Within TASK, rhombohedral Ba₂OsBiO₆ (R-3, no. 148) (remark: doubtful) is found to have a directionally averaged hole effective mass (harmonic mean) of 2.228 m_0.
hexagonal TiCo₆Ge₆ (P6/mmm, no. 191) (-2.25% strain along the [0001] axis, no transverse cell relaxation) was studied in DFT-HSE06, where its calculated bandgap equals 0.0 eV.
Within HSEsol, tetragonal Co₂As (I4/mmm, no. 139) is found to have a Debye temperature (elastic) of 507.6 K.
Within DFT-PBEsol, Sr2HfSnO6 (P4/mmm) is found to have an atomic volume of 14 Å^3/atom.
Measurements on CuSbS2 (Pnma) find an optical gap of 1.5 eV (surface oxidised to antimony oxide, optical measurements). chalcostibite CuSbS₂ (Pnma, no. 62) was studied in r²SCANh, where its calculated bandgap equals 1.6 eV.
monoclinic La₄SnPbO₁₀ (P2/m, no. 10) (under uniaxial strain of +4.5% in the [010] direction) was studied in B3LYP, where its calculated minimum direct energy gap equals 2.875 eV.
orthorhombic Sr₂Mn₄Si₃Ge (Amm2, no. 38) (6 GPa) was studied in DFT-PBEsol, where its net magnetization equals 0.7 μ_B/atom.
Within DFT-r2SCAN, SnSi3C2Ge2 (Cm) is found to have a d_min(Ge–first shell) of 2.353 angstrom and a longest Ge–X distance (X = first-shell neighbor) of 2.815 angstrom.
rhombohedral La₂NiVO₆ (R-3, no. 148) (3 GPa) was studied in r²SCAN+rVV10, where its maximum site-projected spin moment equals 1.635 μB.
Within rev-vdW-DF2, orthorhombic Zr₂Te (Cmcm, no. 63) ((010) plane strained biaxially by +3%) is found to have a N(E) within ~0.2 eV of EF of 0.799 states/eV per atom.
EuTaO4 (C2/c) was studied in DFT-PBEsol, where its atomic volume equals 13 Å^3/atom.
W2C (P-31m) (+2% biaxial strain in the (11-20) plane) was studied in MACE-MPA-0 (machine-learned potential), where its E(ε) − E(0) equals 15.79 meV atom⁻¹ and its ⟨σ∥⟩ (tension positive) equals 9.607 GPa.
BaSiO3 (R-3m) (-0.75% biaxial strain in the (0001) plane) was studied in DFT-r2SCAN, where its directionally averaged hole effective mass (harmonic mean) equals 1.955 m_0, its E(ε) − E(0) equals 1.814 meV atom⁻¹ and its ⟨σ∥⟩ (tension positive) equals -2.851 GPa.
Rh4NiPtAl6 (P4/mmm) was studied in DFT-r2SCAN, where its N(E) within ~0.4 eV of EF equals 0.342 states/eV per atom.
monoclinic C₈H₄N₂Se₂ (P2₁/c, no. 14) was studied in rVV10, where its lowest ω_opt(Γ) (< 0 if imaginary) equals 33.90 cm⁻¹.
AgAlZrSe4 (I-4) was studied in DFT-HSE06, where its heat of formation equals -0.9 eV/atom.